First-principles data

MgSiO3 post-perovskite (No. 63), +2% strain applied along the [010] axis
functional: DFT-PBEsol
ε(0): 15.3
lab value: unstrained MgSiO3 (phase not stated): static permittivity = 6 (ceramic, at 1 MHz)

Ga2SrSe2Te2 (No. 66)
functional: DFT-PBEsol
remark: doubtful
ε(0): 13.0

Al2Na2OSe3 (No. 5)
functional: DFT-PBEsol
ε(0): 10.6

ordered Sr0.25Ca0.75O (No. 221), (001) biaxial strain, ε = +2%
functional: DFT-r2SCAN
ε(0): 22.9